Calculated properties

Formula, Symmetry, Theory, Remark, Result
orthorhombic Fe5O14Sr5, "Pmmm, no. 47", r²SCAN+U, -, ΔEf -2.29 eV per atom
triclinic Cr2O7Sr2, "P-1, no. 2", r²SCAN+U, -, Cr–O nearest-neighbor distance 1.64 angstrom; Sr–O nearest-neighbor distance 2.50 angstrom
tetragonal Au3Ba2In4Mg, "P-4m2, no. 115", DFT-r2SCAN, -, spectral width of the hyperbolic regime 0.00 eV; average interband ε₂ between 800 and 2500 nm 25
ScPd2Zn2, C2/m, DFT-r2SCAN, elastically unstable, mass per unit volume 8.15 g/cc
Cs2NaSbCl6 double perovskite, Fm-3m, r²SCAN+rVV10, -, CBM effective mass 0.63 m_e
SrAgSbTe3, P21/m, r²SCAN+rVV10, -, pressure coefficient of the band gap dE_g/dP 56.9 meV/GPa; computed V(dE_g/dV) -2.01 eV; computed logarithmic volume derivative of the minimum direct bandgap -2.74 eV; bulk modulus 35.4 GPa
orthorhombic Au7YZn5, "Imm2, no. 44", DFT-r2SCAN, -, average Bader volume per Y atom 14.9 Å3; average Bader volume per Au atom 21.0 Å3; average Bader volume per Zn atom 11.8 Å3
tetragonal As2GaNi7, "I4/mmm, no. 139", DFT-r2SCAN, -, reflectivity (450 nm) 48 %; reflectivity (550 nm) 62 %; reflectivity (633 nm) 64 %; reflectivity (650 nm) 64 %
Sr2Ir4GeSb3, P-4m2, DFT-r2SCAN, -, ħω_p 3.54 eV; square root of the mean-square Fermi velocity 5.11 ×10⁵ m/s; ρ0 × λ 21.1 ×10⁻¹⁶ Ω m²; lowest free-carrier plasma energy 1.48 eV; largest principal plasma frequency 4.21 eV; product of resistivity and electron mean free path along the most favourable axis 14.9 ×10⁻¹⁶ Ω m²
monoclinic Br4CaGe, "C2, no. 5", r²SCAN+rVV10, -, computed energy gap 3.05 eV
monoclinic Cs3La2NpSe6, "C2/m, no. 12", DFT-HSE06, -, computed lowest direct bandgap 2.09 eV
tetragonal AuLa2P3Pd4, "P-4m2, no. 115", DFT-r2SCAN, -, unscreened Drude plasma energy 3.58 eV; lowest of the three principal unscreened plasma energies 2.46 eV; energy of the lowest-lying plasmon 13.56 eV; solar absorptivity of the opaque material 49 %; fraction of daylight transmitted by a 10-nm-thick film 33 %; spectral width of the hyperbolic regime 0.00 eV
Mg7SCl12, R-3, DFT-r2SCAN, -, hole eff. mass (c direction) 1.1 m_e
monoclinic C10H10CoN12O2, "P21/c, no. 14", r²SCAN+rVV10, -, Co 3d PDOS per atom integrated over occupied states 7.2; centre of gravity of the occupied Co 3d states with respect to the top of the valence band -1.82 eV; C 2p PDOS per atom integrated over occupied states 2.4; centre of gravity of the occupied C 2p states with respect to the top of the valence band -5.95 eV; O 2p PDOS per atom integrated over occupied states 5.1; centre of gravity of the occupied O 2p states with respect to the top of the valence band -5.09 eV
orthorhombic CaHf2MnN4, "Cmcm, no. 63", DFT-r2SCAN, -, density of states at the Fermi level with spin-orbit coupling 0.05 per eV per atom; SOC-corrected cohesive energy 6.06 eV per atom
monoclinic Ce2Cs3PaSe6, "C2/m, no. 12", r²SCAN+rVV10, -, Pa–Se nearest-neighbor distance 2.92 angstrom; Ce–Se nearest-neighbor distance 3.01 angstrom; Cs–Se nearest-neighbor distance 3.57 angstrom
UAmO4, R-3m, r²SCAN+U, -, μ0M 1.02 T
orthorhombic Al2GeLa2S8, "Cmc21, no. 36", DFT-HSE06, -, computed energy gap 2.81 eV
ScCo6Si6, P6/mmm, DFT-r2SCAN, -, absorptive part of the interband relative permittivity at 3 eV 19; absorptive part of the interband relative permittivity at 5 eV 12
rhombohedral Cu3FeCmTi3O12, "R-3, no. 148", r²SCAN+U, -, electron DOS effective mass 0.87 m_e; CB effective density of states at 300 K 2e+19 per cm³; spacing of the two lowest conduction bands in the spin channel of the CBM 0.15 eV; exchange splitting between the conduction band minima of the two spin channels 0.67 eV; effective mass of a hole (m*h) 1.4 m_e; density of states effective mass of holes 1.5 m_e
NbRu6Al5, Cmmm, DFT-r2SCAN, -, dip position in the reflection spectrum 690 nm; dip reflectivity R_dip 33 %
weberite-type Ag2F7InNi, -, r²SCAN+U shifted to the HSE06 gap, -, RI at 589 nm (along a) 1.61; refractive index n along [010] at λ = 589 nm 1.60; RI at 589 nm (along c) 1.60
rhombohedral Au4CaCuGa2, "R-3m, no. 166", DFT-r2SCAN, -, lightness in the CIE L*a*b* color space 87; CIELAB a* 3; b* value 9; chroma (C*ab) 10
tetragonal EuSrTl2, "P4/mmm, no. 123", DFT-r2SCAN, -, PDOS(EF) of strontium 4d orbitals per eV per atom of Sr 0.34; PDOS(EF) of europium 5d orbitals per eV per atom of Eu 0.41; PDOS(EF) of europium 4f orbitals per eV per atom of Eu 0.44; PDOS(EF) of thallium 6s orbitals per eV per atom of Tl 0.046; PDOS(EF) of thallium 6p orbitals per eV per atom of Tl 0.51
rhombohedral Br6Cu2Pt, "R-3, no. 148", r²SCAN+rVV10, -, Cu–Br nearest-neighbor distance 2.34 angstrom; Pt–Br nearest-neighbor distance 2.51 angstrom
orthorhombic BaCoFO4P, "P212121, no. 19", r²SCAN+U, -, magnetic moment 0.00 Bohr magnetons per atom
tetragonal As3CuPt4Sr2, "P-4m2, no. 115", DFT-r2SCAN, -, absorptive part of the interband relative permittivity at 3 eV 10; absorptive part of the interband relative permittivity at 5 eV 5.5
LaFeGa4, Pmma, DFT-r2SCAN, -, average Bader volume per La atom 22.5 Å3; average Bader volume per Fe atom 14.4 Å3; average Bader volume per Ga atom 18.4 Å3
monoclinic AmBa2CaO6, "P21/c, no. 14", DFT-r2SCAN, -, V/N 16.1 Å³/atom
trigonal NiO8Os2Tl, "P-3, no. 147", r²SCAN+U, -, Os–O nearest-neighbor distance 1.75 angstrom; Ni–O nearest-neighbor distance 2.02 angstrom; Tl–O nearest-neighbor distance 3.07 angstrom
tetragonal Co2Mg2Sn, "P4/mbm, no. 127", DFT-r2SCAN, -, magnetic moment 0.00 Bohr magnetons per atom
ScPt9Al2, P4/mmm, DFT-r2SCAN, -, absorptive part of the interband relative permittivity at 3 eV 17; absorptive part of the interband relative permittivity at 5 eV 8.3